Simulation summary

| formula | space group | functional | net magnetic moment [μB/atom] |
|---|---|---|---|
| AgAl2PSeS | Cmc21, No. 36 | HSE06 | 0.00 |